DFT results

When C5H4N2O5Pb (space group P2_1/c) is calculated with r2SCAN+rVV10, the principal component of the electric field gradient at the lead site is -12.9 ×10²¹ V/m² and the (V_xx − V_yy)/V_zz at the Pb site is 0.09.